Simulation summary

r²SCAN+U gives UAm3O7 in Cmcm (remark: One compound that might be among its lowest competing phases, U9AmO20 (structure by analogy, space group P-1, with 30 atoms in its primitive cell), went uncalculated, so the energy above the hull may be too low) a distance to the convex hull of 3 meV atom⁻¹.